DFT results

We ran r2SCAN on PdPtCuZn (space group F-43m) and found that its calculated density is 13.14 g cm⁻³, its energy above the convex hull of competing phases is -14 meV/atom, its energy of cohesion is 4.22 eV atom⁻¹ and its density of states at the Fermi energy is 0.17 per eV per atom.
We ran r2SCAN on Hg2Ba (space group P6/mmm, No. 191) and found that its calculated density is 9.24 g cm⁻³, its energy above the convex hull of competing phases is -57 meV/atom, its energy of cohesion is 1.57 eV atom⁻¹ and its density of states at the Fermi energy is 0.83 per eV per atom.
We ran PBEsol on MnNi2F6 (space group P4_2/mnm, No. 136) and found that its calculated density is 4.61 g cm⁻³.
When Rh3LaB2 (space group P6/mmm, No. 191) is calculated with r2SCAN, the calculated density is 9.52 g cm⁻³, the energy above the convex hull of competing phases is 21 meV/atom and the density of states at the Fermi energy is 0.48 per eV per atom.
When θ-CuGa2 (space group P4/mmm) is calculated with r2SCAN, the calculated density is 7.39 g cm⁻³, the energy above the convex hull of competing phases is 20 meV/atom and the density of states at the Fermi energy is 0.24 per eV per atom.
When CoO2H (space group R3m, No. 160) (spin-restricted) is calculated with r2SCAN, the calculated density is 4.97 g cm⁻³ and the energy of cohesion is 4.43 eV atom⁻¹. Measurements on CoO2H (R-3m) find a density of 4.72 g/cm³.
We ran r2SCAN+U on FeNi2LiO4 (space group I-4m2, No. 119) and found that its calculated density is 5.69 g cm⁻³.
When CuCoI3 (space group P63) is calculated with r2SCAN+U+rVV10, the calculated density is 5.48 g cm⁻³ and the energy above the convex hull of competing phases is 114 meV/atom.